HSE06 hybrid DFT run on a regular Si-Si bond with added H and OH near the interface of SiO2 on Si0.5Ge0.5(001) strained to Si, 1.6 Å into the Si0.5Ge0.5 from interface 1 (remark: one site in one model; its rebonding leaves an atom further out short of a bond; its depth differs with its charge; this method missed its lab check) finished: 73Ge isotropic hyperfine interaction at the main spin-bearing atom, charge state +1 = -98.5 MHz